{"formula": "rhombohedral FeLa2LiO6", "sg": "R-3", "case": "Be at the Fe position, substituted fraction x = 1/4", "xc": "PBEsol+DMFT", "remark": "not the ground state", "maximum PM-phase persistent d-shell moment [μB]": 2.859, "largest equal-time local magnetic moment of any d shell [μB]": 3.122}
{"formula": "Sr3VSi2O8", "sg": "P-3m1", "xc": "PBEsol+DMFT", "maximum PM-phase persistent d-shell moment [μB]": 2.919, "largest equal-time local magnetic moment of any d shell [μB]": 2.995}
{"formula": "Ba2Cu3BiO6", "sg": "P4/mmm", "xc": "PBEsol+DMFT", "maximum PM-phase persistent d-shell moment [μB]": 0.009, "largest equal-time local magnetic moment of any d shell [μB]": 0.284}
{"formula": "tetragonal CoIr2Mo (100)", "sg": "I4/mmm", "case": "3.8-Å-thick slab", "xc": "PBEsol+DMFT", "maximum PM-phase persistent d-shell moment [μB]": 1.250, "largest equal-time local magnetic moment of any d shell [μB]": 1.804, "quasiparticle mass enhancement": 2.813}
{"formula": "cubic PbPdTi", "sg": "F-43m", "case": "neutral Pb vacancy, simulation box of 24 atoms", "xc": "PBEsol+DMFT", "maximum PM-phase persistent d-shell moment [μB]": 0.222, "largest equal-time local magnetic moment of any d shell [μB]": 1.668}
{"formula": "rhombohedral Sn2Mn3 (10-11)", "sg": "R-3m", "case": "8.9-Å-thick slab", "xc": "PBEsol+DMFT", "remark": "not the ground state", "maximum PM-phase persistent d-shell moment [μB]": 1.818, "largest equal-time local magnetic moment of any d shell [μB]": 2.631}
{"formula": "tetragonal Ni8Zr", "sg": "I4/mmm", "xc": "PBEsol+DMFT", "maximum PM-phase persistent d-shell moment [μB]": 0.206, "largest equal-time local magnetic moment of any d shell [μB]": 1.028, "quasiparticle mass enhancement": 1.876}
{"formula": "orthorhombic BiMnS2Cl (010)", "sg": "Pnma", "case": "5.7-Å-thick slab", "xc": "PBEsol+DMFT", "remark": "not the ground state", "maximum PM-phase persistent d-shell moment [μB]": 4.832, "largest equal-time local magnetic moment of any d shell [μB]": 4.850}
{"formula": "CuAg3O4", "sg": "Fmmm", "xc": "PBEsol+DMFT", "remark": "doubtful: the run may have ended in a false, metastable or unconverged electronic or spin state", "maximum PM-phase persistent d-shell moment [μB]": 0.009, "largest equal-time local magnetic moment of any d shell [μB]": 0.338, "quasiparticle mass enhancement": 1.000}
{"formula": "hexagonal SnFe3Ta2", "sg": "P6_3/mmc", "case": "neutral Sn vacancy, simulation box of 36 atoms", "xc": "PBEsol+DMFT", "maximum PM-phase persistent d-shell moment [μB]": 1.424, "largest equal-time local magnetic moment of any d shell [μB]": 2.196}
{"formula": "tetragonal PdRb2H4 (100)", "sg": "P4_2/mnm", "case": "8.7-Å-thick slab", "xc": "PBEsol+DMFT", "maximum PM-phase persistent d-shell moment [μB]": 0.019, "largest equal-time local magnetic moment of any d shell [μB]": 0.660}
{"formula": "tetragonal Fe2LaKO6", "sg": "P4/mmm", "xc": "PBEsol+DMFT", "maximum PM-phase persistent d-shell moment [μB]": 3.705, "largest equal-time local magnetic moment of any d shell [μB]": 3.876}
{"formula": "tetragonal NiPt2 (001)", "sg": "I4_1/amd", "case": "17.1-Å-thick slab", "xc": "PBEsol+DMFT", "maximum PM-phase persistent d-shell moment [μB]": 0.616, "largest equal-time local magnetic moment of any d shell [μB]": 1.081, "quasiparticle mass enhancement": 1.606}
{"formula": "trigonal AlCr8Zr3", "sg": "P3m1", "xc": "PBEsol+DMFT", "maximum PM-phase persistent d-shell moment [μB]": 0.294, "largest equal-time local magnetic moment of any d shell [μB]": 2.076}
{"formula": "RuWV", "case": "(100)-oriented film, ~8 Å thick, outermost Ru replaced by Fe", "xc": "PBEsol+DMFT", "maximum PM-phase persistent d-shell moment [μB]": 2.096, "largest equal-time local magnetic moment of any d shell [μB]": 2.504}
{"formula": "FeGe2", "sg": "I4/mcm", "case": "Sc substituting for Ge, 1 in 16", "xc": "PBEsol+DMFT", "maximum PM-phase persistent d-shell moment [μB]": 1.135, "largest equal-time local magnetic moment of any d shell [μB]": 1.983}